First-principles data

Task: estimate the transition-state theory on optB88-vdW//r2SCAN+rVV10 result for H2O adsorbed on a full inhibitor layer of methanesulfonic acid (bound by MeSO3H → CH3SO3* + ½ H2; 5.7 per nm²) on clean Ru(0001) surface (lateral cell area: 1.57 nm²) (remark: r2SCAN+rVV10 missed its lab check on layers' densities and losses; the reference surface relaxed to a lower form).
Answer: Arrhenius Ea for molecular desorption at 250 °C 0.40 eV, log10 k_des (k_des in s⁻¹) for desorption of the intact molecule at 150 °C 9.9, log10 k_des (k_des in s⁻¹) for desorption of the intact molecule at 250 °C 10.9, log10 k_des (k_des in s⁻¹) for desorption of the intact molecule at 350 °C 11.5 and log10 k_des (k_des in s⁻¹) for desorption of the intact molecule at 450 °C 11.9

Task: estimate the r2SCAN+rVV10 result for the reaction O-H* + Hf(NO3)4 → O-Hf(NO3)3* + HNO3 at a full inhibitor layer of acetic acid (bound by AcOH + OH* → C2H3O2* + H2O; 6.7 per nm²), less one molecule per cell, on amorphous HfO2 with 6.7 OH per nm² (1.19 nm² cell) (remark: not checked against measurements; a surface atom is drawn up, over an unknown barrier; from a constrained structure, not a true saddle; one patch of a glass that a learned potential made).
Answer: transition-state energy relative to the separated reactants -0.43 eV, activation barrier from the adsorbed state 1.21 eV and change in transition-state energy on inhibition, inhibited minus uninhibited, most favourable site on each surface 1.14 eV

Task: estimate the optB88-vdW//r2SCAN+rVV10 result for the reaction [C8H18O3P]H* + MoCl5 → [C8H18O3P]MoCl4* + HCl at a full inhibitor layer of octylphosphonic acid (bound by OctPO3H2 → PC8H18O3* + ½ H2; 5.4 per nm²) on clean W(110) surface (lateral cell area: 1.48 nm²) (remark: not checked against measurements; from a constrained structure, not a true saddle).
Answer: transition-state energy relative to the separated reactants 1.92 eV

Q: What does optB88-vdW//r2SCAN+rVV10 give for (cyclopentadienyl)tris(dimethylamido)hafnium adsorbed on (101) face of α-cristobalite (SiO2) bearing 4.9 silicon–hydrogen bonds per square nanometer (lateral cell area: 1.63 nm²) (remark: not checked against measurements)?
A: The molecular adsorption energy (negative if bound) is -0.84 eV.